DFT results

HfO₂(1̄11) (monoclinic, chlorinated surface, 9.2 Cl/nm²), reaction HfH4* → Hf vacancy + HfH4(g) at a top Hf atom (originally bonded to 4 O and 3 Cl), in-plane supercell area: 1.31 nm2 by RPBE//r2SCAN+rVV10 (remark: not checked against measurements; includes the strain of a crowded layer; may include a rearrangement of the surface) → ΔE_des of the etch product 4.40 eV
β-ZrF4(100), reaction Zr(NH2)3* + F* → Zr vacancy + ZrF(NH2)3(g) at a top Zr atom (originally bonded to 6 F), 1.54 nm² cell by rev-vdW-DF2//r2SCAN+rVV10 (remark: not checked against measurements; a state may be metastable) → ΔE_des of the etch product 3.59 eV
β-ZrF4(100), reaction Zr(HCOO)2* + 2 F* → Zr vacancy + ZrF2(HCOO)2(g) at a top Zr atom (originally bonded to 6 F), 1.54 nm² cell by RPBE//r2SCAN+rVV10 (remark: not checked against measurements) → ΔE_des of the etch product 0.56 eV
a-AlOF, reaction Al(C2H5)* + 2 F* → Al vacancy + AlF2(C2H5)(g) at a top Al atom (originally bonded to 4 F and 2 O), on a reconstructed surface, cell area 1.39 nm² by RPBE//r2SCAN+rVV10 (remark: not checked against measurements; one site of one small amorphous model) → ΔE_des of the etch product 2.27 eV
five-coordinate site of GaF₃(011̄2), reaction Ga(OCH3)3* → Ga vacancy + Ga(OCH3)3(g) at a top Ga atom (originally bonded to 5 F), in-plane supercell area: 2.01 nm2 by HSE06-D3(BJ)//r2SCAN+rVV10 (remark: not checked against measurements; a state may be metastable) → ΔE_des of the etch product 4.34 eV
fluorinated (1̄11)-oriented slab of monoclinic HfO₂ with 18.3 × 10¹⁴ fluorine atoms per cm², reaction Hf(OCH3)4* → Hf vacancy + Hf(OCH3)4(g) at a top Hf atom (originally bonded to already come out onto the surface, 6.3 Å from its site, and has 6 F), on a reconstructed surface, cell area 1.31 nm² by HSE06-D3(BJ)//r2SCAN+rVV10 (remark: not checked against measurements; includes a rearrangement of the surface; the surface has many rebuilt forms, and lower ones may exist; the surface is metastable, as it has a lower form) → ΔE_des of the etch product 3.78 eV
AgCl(100) slab, reaction Ag(CH3)* → Ag vacancy + Ag(CH3)(g) at a top Ag atom (originally bonded to 4 Cl), in-plane supercell area: 1.81 nm2 by ωB97M-V//r2SCAN+rVV10 (remark: not checked against measurements; includes a rearrangement of the surface; the whole slab distorted, so it may not be the real surface) → ΔE_des of the etch product 2.12 eV
YF₃(010) slab, reaction YH3* → Y vacancy + YH3(g) at a top Y atom (originally bonded to 8 F), in-plane supercell area: 1.66 nm2 by r2SCAN+rVV10 (remark: not checked against measurements) → ΔE_des of the etch product 6.61 eV
CoCl₂(101̄4) slab, reaction CoI2* → Co vacancy + CoI2(g) at a top Co atom (originally bonded to 5 Cl), in-plane supercell area: 1.49 nm2 by ωB97M-V//r2SCAN+rVV10 (remark: not checked against measurements) → ΔE_des of the etch product 2.99 eV
MgCl₂(101̄4) slab, reaction MgBr2* → Mg vacancy + MgBr2(g) at a top Mg atom (originally bonded to 5 Cl), in-plane supercell area: 1.56 nm2 by r2SCAN+rVV10 (remark: not checked against measurements) → ΔE_des of the etch product 3.22 eV
ZnF₂(110) with a single extra ZnF₂ formula unit, reaction ZnCl* + F* → ZnFCl(g) at the added Zn atom (originally bonded to 5 F), in-plane supercell area: 1.65 nm2 by rev-vdW-DF2//r2SCAN+rVV10 (remark: not checked against measurements) → ΔE_des of the etch product 1.60 eV
fluorinated α-Al₂O₃(0001), θ(F) = 10.2 nm⁻², reaction Al(HCOO)* + 2 F* → Al vacancy + AlF2(HCOO)(g) at a top Al atom (originally bonded to 3 F and 3 O), on a reconstructed surface, cell area 1.37 nm² by HSE06-D3(BJ)//r2SCAN+rVV10 (remark: not checked against measurements; the starting site has a lower form; the surface has many rebuilt forms, and lower ones may exist) → ΔE_des of the etch product 5.07 eV
rutile SnO₂(110) fluorinated to a coverage of 9.3 F atoms/nm², reaction Sn(CH3)2* + 2 F* → Sn vacancy + SnF2(CH3)2(g) at a top Sn atom (originally bonded to 5 O and 1 F), in-plane supercell area: 1.29 nm2 by RPBE//r2SCAN+rVV10 (remark: not checked against measurements; a state may be metastable; sensitive to the slab's thickness) → ΔE_des of the etch product 0.97 eV
LaCl₃(101̄0) slab, reaction La(OiPr)2* + Cl* → La vacancy + LaCl(OiPr)2(g) at a top La atom (originally bonded to 8 Cl), in-plane supercell area: 1.96 nm2 by HSE06-D3(BJ)//r2SCAN+rVV10 (remark: not checked against measurements) → ΔE_des of the etch product 5.18 eV
fluorinated wurtzite ZnO (101̄0) surface with an F coverage of 11.9 nm⁻², reaction Zn(CH3CN)2* + 2 F* → Zn vacancy + ZnF2(CH3CN)2(g) at a top Zn atom (originally bonded to 4 F and 1 O), in-plane supercell area: 1.34 nm2 by RPBE//r2SCAN+rVV10 (remark: not checked against measurements; the surface is metastable, as it has a lower form) → ΔE_des of the etch product 0.76 eV
InF₃(011̄2) slab, reaction InCl3* → In vacancy + InCl3(g) at a top In atom (originally bonded to 6 F), in-plane supercell area: 1.17 nm2 by r2SCAN+rVV10 (remark: not checked against measurements; a state may be metastable) → ΔE_des of the etch product 3.43 eV
CuCl₂(001) slab, reaction Cu(acac)* + Cl* → Cu vacancy + CuCl(acac)(g) at a top Cu atom (originally bonded to 4 Cl), in-plane supercell area: 1.67 nm2 by rev-vdW-DF2//r2SCAN+rVV10 (remark: not checked against measurements; a lower magnetic state may exist; its electronic state is in doubt) → ΔE_des of the etch product 1.46 eV
α-AlF₃(011̄2) decorated with a single added AlF₃ unit, reaction Al(HCOO)* + 2 F* → AlF2(HCOO)(g) at the added Al atom (originally bonded to 5 F), in-plane supercell area: 1.92 nm2 by rev-vdW-DF2//r2SCAN+rVV10 (remark: not checked against measurements; a state may be metastable) → ΔE_des of the etch product 2.79 eV
bare rutile TiO2(110), reaction Ti(CH3COO)4* + 4 H* (on O) → Ti vacancy holding 4 H + Ti(CH3COO)4(g) at a top Ti atom (originally bonded to 5 O), 1.15 nm² cell by r2SCAN+rVV10 (remark: not checked against measurements; a state may be metastable; crowded by its periodic images; sensitive to the slab's thickness) → ΔE_des of the etch product 3.21 eV
NiCl₂(101̄4) slab, reaction Ni(NMe3)* + 2 Cl* → Ni vacancy + NiCl2(NMe3)(g) at a top Ni atom (originally bonded to 5 Cl), in-plane supercell area: 1.44 nm2 by ωB97M-V//r2SCAN+rVV10 (remark: not checked against measurements) → ΔE_des of the etch product 3.34 eV
LaF₃(0001) slab, reaction La(hfac)2* + F* → La vacancy + LaF(hfac)2(g) at a top La atom (originally bonded to 9 F), in-plane supercell area: 1.33 nm2 by r2SCAN+rVV10 (remark: not checked against measurements; a state may be metastable) → ΔE_des of the etch product 6.06 eV
a-HfOF₂, reaction Hf(CH3)3* + F* → Hf vacancy + HfF(CH3)3(g) at a top Hf atom (originally bonded to 6 F), in-plane supercell area: 1.39 nm2 by rev-vdW-DF2//r2SCAN+rVV10 (remark: not checked against measurements; one site of one small amorphous model) → ΔE_des of the etch product 1.85 eV
alpha-PdCl₂(110), reaction Pd(PMe3)* + 2 Cl* → Pd vacancy + PdCl2(PMe3)(g) at a top Pd atom (originally bonded to 4 Cl), in-plane supercell area: 1.55 nm2 by rev-vdW-DF2//r2SCAN+rVV10 (remark: not checked against measurements) → ΔE_des of the etch product 2.94 eV
NiO (100) surface, no adsorbates, reaction Ni(OCH3)2* + 2 H* (on O) → Ni vacancy holding 2 H + Ni(OCH3)2(g) at a top Ni atom (originally bonded to 5 O), in-plane supercell area: 1.38 nm2 by HSE06-D3(BJ)//r2SCAN+rVV10 (remark: not checked against measurements; another spin state is close in energy) → ΔE_des of the etch product 3.08 eV